Compound & Case & Functional & Remark & Mole fraction x at the 1 Torr vapor-pressure temperature \\
\hline
gaseous Ga2(dmae)2(Me)4 in the saturated vapor over solid Ga2(dmae)2(Me)4 & molecular crystal, space group Pna21, hypothetical packing copied from the In analogue & r2SCAN-D4//rev-vdW-DF2 & the same calculation in rev-vdW-DF2 missed its lab check on differences between like compounds; melting and decomposition are ignored; this method overstates metal-organics' vapor pressures, on average over tenfold & 0.96 \\
gaseous InC4H12Sb in the saturated vapor over solid In3(C2H6Sb)3(Me)6 (C2H6Sb has SMILES [CH3][Sb-][CH3]) & P21/c phase, molecular solid, 4 formula units in each primitive cell & rev-vdW-DF2 & this method missed its lab check on differences between like compounds; melting and decomposition are ignored; this method overstates metal-organics' vapor pressures, on average over tenfold; a very soft mode may overstate the entropy and pressure; this functional's sublimation energies depend on the pseudopotentials & 0.0029 \\
gaseous InI3 in the saturated vapor over solid In2I6 & molecular crystal, space group P21/c, 2 formula units per primitive cell, hypothetical packing copied from the Ga analogue & r2SCAN+rVV10//rev-vdW-DF2 & the same calculation in rev-vdW-DF2 missed its lab check on differences between like compounds; melting and decomposition are ignored; the real compound may be bridged, and far less volatile & 0.084 \\
gaseous CrO2F2 in the saturated vapor over solid CrO2F2 & P21/c, layered, Z(primitive) = 4 & PBE0-D4//rev-vdW-DF2 & the same calculation in rev-vdW-DF2 missed its lab check on differences between like compounds; melting and decomposition are ignored; the volume may be wrong, to judge by measurements; the crystal's bond lengths may be wrong, to judge by measurements & 1 \\
gaseous WC4F6O4 in the saturated vapor over solid W2(O2CCF3)4 & molecules joined by long bonds, space group P-1, 1 formula unit per primitive cell, hypothetical packing copied from the Mo analogue & r2SCAN+rVV10//rev-vdW-DF2 & the same calculation in rev-vdW-DF2 missed its lab check on differences between like compounds; melting and decomposition are ignored; a very soft mode may overstate the entropy and pressure & 1.4e-27 \\
gaseous InC9F6H16NO2 in the saturated vapor over solid In2(C7H10F6NO2)2(Me)4 (C7H10F6NO2 has SMILES COCCNCC([O-])(C(F)(F)F)C(F)(F)F) & molecular crystal, space group P21/c, 2 formula units per primitive cell & r2SCAN-D4//rev-vdW-DF2 & the same calculation in rev-vdW-DF2 missed its lab check on differences between like compounds; melting and decomposition are ignored; this method overstates metal-organics' vapor pressures, on average over tenfold & 0.95 \\
gaseous MoCl5 in the saturated vapor over solid Mo2Cl10 & molecular crystal, space group P-1, 1 formula unit per primitive cell & r2SCAN+rVV10//rev-vdW-DF2 & the same calculation in rev-vdW-DF2 missed its lab check on differences between like compounds; melting and decomposition are ignored; the crystal has an imaginary mode; the crystal's vibrations may need more k-points; the crystal's electronic state is unsure & 1 \\
gaseous Ga2I6 in the saturated vapor over solid Ga2I6 & P21/c phase, molecular solid, 2 formula units in each primitive cell & rev-vdW-DF2 & this method missed its lab check on differences between like compounds; melting and decomposition are ignored; this functional's sublimation energies depend on the pseudopotentials & 0.023 \\